{"compound": "GaGeV", "space_group": "P3₁12, no. 151", "method": "PET-OMat-S (machine-learned potential)", "lowest Γ-point phonon frequency excluding acoustic modes (imaginary reported as negative) [cm⁻¹]": 88.08}